Computed values

1. O-vacancy defect with SH added, near the a-Al2O3/a-InGaZnO4 heterointerface, 0.2 Å into the amorphous InGaZnO4 from interface 1: TASK (remark: one site in one model; shallow levels aren't counted; the passivant doesn't stay bonded at the defect; a more oxidized form may be more stable) energetically favored charge state with the Fermi level at the top of the valence band of amorphous InGaZnO4 5 e
2. fivefold-coordinated site on the α-AlF3 (01-12) surface, ligand transfer F* + HBr → Br* + HF, which hands Br to a top Al atom (originally bonded to 5 F), 1.92 nm² cell: r2SCAN+rVV10 (remark: not checked against measurements; the ligand ends on another atom) energy of the separated products relative to the separated reactants 0.38 eV